First-principles data

Calculations on the Al(In) defect in wolframite-type indium vanadate (1-in-4 replacement) with r2SCAN+rVV10 yield a substitution energy E_sub of -2.84 eV.

Calculations on the In(Si) defect in B2 iron monosilicide (1-in-16 replacement) with r2SCAN+SOC yield a substitution energy E_sub of 2.80 eV.

Calculations on the Rh(Sc) defect in rhombohedral ScCuO2 (1-in-7 replacement) with r2SCAN yield a substitution energy E_sub of 7.36 eV.

Calculations on the P(C) defect in La5Pb3C in P63/mcm, no. 193 (1-in-4 replacement) with BEEF-vdW (remark: doubtful: it includes the strain energy of another functional's geometry) yield a substitution energy E_sub of -2.91 eV.